According to DFT (r2SCAN), a nitrogen-on-silicon antisite in beta-Si3N4 (P63/m) (charge -1, C1 symmetry) (remark: the defect has a further local mode, which wasn't calculated) has a mean distance from N to 2 N neighbours (for the defect's N) of 1.352 Å and a net spin moment of 0 μB.